Simulation summary

DFT (r2SCAN) predicts that Cu4Ni2Y3 (C2/m) has a plasma frequency of 4.26 eV, an RMS Fermi velocity of 4.10 ×10⁵ m/s, a resistivity–mean free path product (ρλ) of 12.3 ×10⁻¹⁶ Ω m², a minimum unscreened plasma frequency of 3.59 eV, a largest principal plasma frequency of 4.77 eV and a resistivity scaling figure of merit ρλ for the best axis of 10.4 ×10⁻¹⁶ Ω m².

DFT (r2SCAN) gives Ga3CuSc3Ge2 (P-62m) a plasma frequency of 3.67 eV, an RMS Fermi velocity of 4.82 ×10⁵ m/s, a resistivity–mean free path product (ρλ) of 18.1 ×10⁻¹⁶ Ω m², a minimum unscreened plasma frequency of 3.30 eV, a largest principal plasma frequency of 3.84 eV and a resistivity scaling figure of merit ρλ for the best axis of 16.5 ×10⁻¹⁶ Ω m².

r²SCAN+U gives Ti2Am2SrO7 (I4/mmm) a plasma frequency of 0.44 eV, an RMS Fermi velocity of 0.91 ×10⁵ m/s, a resistivity–mean free path product (ρλ) of 257 ×10⁻¹⁶ Ω m², a minimum unscreened plasma frequency of 0.14 eV, a largest principal plasma frequency of 0.53 eV and a resistivity scaling figure of merit ρλ for the best axis of 179 ×10⁻¹⁶ Ω m².

DFT (r2SCAN) gives Cu3Ni (Pmmm) a plasma frequency of 6.11 eV, an RMS Fermi velocity of 5.84 ×10⁵ m/s, a resistivity–mean free path product (ρλ) of 8.25 ×10⁻¹⁶ Ω m², a minimum unscreened plasma frequency of 5.90 eV, a largest principal plasma frequency of 6.24 eV and a resistivity scaling figure of merit ρλ for the best axis of 7.39 ×10⁻¹⁶ Ω m².

DFT (r2SCAN) gives AlZnSc (P6_3/mmc) a plasma frequency of 5.08 eV, an RMS Fermi velocity of 5.64 ×10⁵ m/s, a resistivity–mean free path product (ρλ) of 11.3 ×10⁻¹⁶ Ω m², a minimum unscreened plasma frequency of 4.80 eV, a largest principal plasma frequency of 5.61 eV and a resistivity scaling figure of merit ρλ for the best axis of 9.67 ×10⁻¹⁶ Ω m².

DFT (r2SCAN) predicts that ZrMn3P2 (C2/m) has a plasma frequency of 2.08 eV, an RMS Fermi velocity of 2.27 ×10⁵ m/s, a resistivity–mean free path product (ρλ) of 28.6 ×10⁻¹⁶ Ω m², a minimum unscreened plasma frequency of 1.82 eV, a largest principal plasma frequency of 2.45 eV and a resistivity scaling figure of merit ρλ for the best axis of 21.0 ×10⁻¹⁶ Ω m².

r²SCAN+U+rVV10 predicts that MnAg2SrBr8 (P2/m) has a plasma frequency of 1.27 eV, an RMS Fermi velocity of 2.11 ×10⁵ m/s, a resistivity–mean free path product (ρλ) of 69.3 ×10⁻¹⁶ Ω m², a minimum unscreened plasma frequency of 0.54 eV, a largest principal plasma frequency of 1.96 eV and a resistivity scaling figure of merit ρλ for the best axis of 31.4 ×10⁻¹⁶ Ω m².

DFT (r2SCAN) gives Al3CuCa4 (Pmm2) a plasma frequency of 3.69 eV, an RMS Fermi velocity of 4.98 ×10⁵ m/s, a resistivity–mean free path product (ρλ) of 19.7 ×10⁻¹⁶ Ω m², a minimum unscreened plasma frequency of 1.29 eV, a largest principal plasma frequency of 4.96 eV and a resistivity scaling figure of merit ρλ for the best axis of 12.3 ×10⁻¹⁶ Ω m².

DFT (r2SCAN) gives Al2CaBa2Ge2 (Immm) a plasma frequency of 2.10 eV, an RMS Fermi velocity of 4.14 ×10⁵ m/s, a resistivity–mean free path product (ρλ) of 47.4 ×10⁻¹⁶ Ω m², a minimum unscreened plasma frequency of 0.67 eV, a largest principal plasma frequency of 2.89 eV and a resistivity scaling figure of merit ρλ for the best axis of 25.4 ×10⁻¹⁶ Ω m².

DFT (r2SCAN) gives RuNi2Sc8 (C2/m) a plasma frequency of 2.11 eV, an RMS Fermi velocity of 1.68 ×10⁵ m/s, a resistivity–mean free path product (ρλ) of 20.4 ×10⁻¹⁶ Ω m², a minimum unscreened plasma frequency of 1.58 eV, a largest principal plasma frequency of 2.68 eV and a resistivity scaling figure of merit ρλ for the best axis of 13.0 ×10⁻¹⁶ Ω m².

DFT (r2SCAN) predicts that Mo3Y2Si4 (P2_1/c) has a plasma frequency of 1.47 eV, an RMS Fermi velocity of 2.16 ×10⁵ m/s, a resistivity–mean free path product (ρλ) of 54.9 ×10⁻¹⁶ Ω m², a minimum unscreened plasma frequency of 1.37 eV, a largest principal plasma frequency of 1.56 eV and a resistivity scaling figure of merit ρλ for the best axis of 49.2 ×10⁻¹⁶ Ω m².

DFT (r2SCAN) gives RuWTaTi (P4mm) a plasma frequency of 5.31 eV, an RMS Fermi velocity of 5.66 ×10⁵ m/s, a resistivity–mean free path product (ρλ) of 10.9 ×10⁻¹⁶ Ω m², a minimum unscreened plasma frequency of 4.79 eV, a largest principal plasma frequency of 5.56 eV and a resistivity scaling figure of merit ρλ for the best axis of 10.0 ×10⁻¹⁶ Ω m².

DFT (r2SCAN) predicts that CoNiIr2 (C2/m) has a plasma frequency of 6.80 eV, an RMS Fermi velocity of 4.84 ×10⁵ m/s, a resistivity–mean free path product (ρλ) of 5.90 ×10⁻¹⁶ Ω m², a minimum unscreened plasma frequency of 5.61 eV, a largest principal plasma frequency of 7.57 eV and a resistivity scaling figure of merit ρλ for the best axis of 5.01 ×10⁻¹⁶ Ω m².

r²SCAN+rVV10 gives Cu3AsTe4 (Pmn2_1) a plasma frequency of 1.88 eV, an RMS Fermi velocity of 3.00 ×10⁵ m/s, a resistivity–mean free path product (ρλ) of 43.3 ×10⁻¹⁶ Ω m², a minimum unscreened plasma frequency of 1.51 eV, a largest principal plasma frequency of 2.06 eV and a resistivity scaling figure of merit ρλ for the best axis of 35.2 ×10⁻¹⁶ Ω m².

DFT (r2SCAN) predicts that Mn4Ti3P4 (Immm) has a plasma frequency of 2.42 eV, an RMS Fermi velocity of 2.28 ×10⁵ m/s, a resistivity–mean free path product (ρλ) of 20.4 ×10⁻¹⁶ Ω m², a minimum unscreened plasma frequency of 2.16 eV, a largest principal plasma frequency of 2.72 eV and a resistivity scaling figure of merit ρλ for the best axis of 16.6 ×10⁻¹⁶ Ω m².

DFT (r2SCAN) gives LaPtCuAl2 (P4/nmm) a plasma frequency of 4.54 eV, an RMS Fermi velocity of 4.53 ×10⁵ m/s, a resistivity–mean free path product (ρλ) of 11.7 ×10⁻¹⁶ Ω m², a minimum unscreened plasma frequency of 3.21 eV, a largest principal plasma frequency of 5.07 eV and a resistivity scaling figure of merit ρλ for the best axis of 9.20 ×10⁻¹⁶ Ω m².